We ran HSE on FeCr2SeS3 in Cm and found that its electronic permittivity is 9.29, its refractive index is 3.05, its birefringence is 0.259, its reflectance below the gap is 0.256 and its electronic polarisability is 21.6 Å³ per formula unit.
We ran r²SCAN on P2Se2O9 in Cc and found that its electronic permittivity is 3.97, its ionic permittivity is 27.3, its refractive index is 1.99, its birefringence is 0.161, its reflectance below the gap is 0.110 and its electronic polarisability is 18.4 Å³ per formula unit.